DFT results

Ru in #194, B hopping between interstitial positions, parallel to [001], where diffusion is fastest; r2SCAN+rVV10 + harmonic transition-state theory on rescaled r2SCAN geometries and vibrations (remark: the same calculation in r2SCAN missed its lab check on diffusivities); common logarithm of the diffusion constant in m² s⁻¹ at 100 °C -30.0; common logarithm of the diffusion constant in m² s⁻¹ at 400 °C -19.4; common logarithm of the diffusion constant in m² s⁻¹ at 800 °C -14.4; diffusion activation energy Q (from the slope of the Arrhenius plot at 400 °C) 1.76 eV; log10 D_0 (D_0 in m²/s, T = 400 °C) -6.2
NbAl3 in #139, H hopping between interstitial positions, in the (001) plane, along the overall fastest direction, excluding tunneling; r2SCAN+rVV10 + harmonic transition-state theory on rescaled r2SCAN geometries and vibrations (remark: not checked against measurements); common logarithm of the diffusion constant in m² s⁻¹ at 100 °C -13.3; common logarithm of the diffusion constant in m² s⁻¹ at 400 °C -10.0; common logarithm of the diffusion constant in m² s⁻¹ at 800 °C -8.5; diffusion activation energy Q (from the slope of the Arrhenius plot at 400 °C) 0.54 eV; log10 D_0 (D_0 in m²/s, T = 400 °C) -5.9
W in #229, He hopping between interstitial positions; PBEsol + harmonic transition-state theory on rescaled r2SCAN geometries and vibrations (remark: not checked against measurements; rough, as the barrier is comparable to kT; most of the impurity would be trapped at vacancies, so a measured diffusivity would be lower); common logarithm of the diffusion constant in m² s⁻¹ at 100 °C -8.1; common logarithm of the diffusion constant in m² s⁻¹ at 400 °C -7.7; common logarithm of the diffusion constant in m² s⁻¹ at 800 °C -7.5; diffusion activation energy Q (from the slope of the Arrhenius plot at 400 °C) 0.07 eV; log10 D_0 (D_0 in m²/s, T = 400 °C) -7.2
RhAl in #221, Cl hopping between interstitial positions; r2SCAN + harmonic transition-state theory (remark: not checked against measurements; the small cell strains the interstitial, raising its energy; the small cell strains the saddle, raising its energy; most of the impurity would be trapped at vacancies, so a measured diffusivity would be lower); common logarithm of the diffusion constant in m² s⁻¹ at 100 °C -12.3; common logarithm of the diffusion constant in m² s⁻¹ at 400 °C -9.9; common logarithm of the diffusion constant in m² s⁻¹ at 800 °C -8.8; diffusion activation energy Q (from the slope of the Arrhenius plot at 400 °C) 0.40 eV; log10 D_0 (D_0 in m²/s, T = 400 °C) -6.9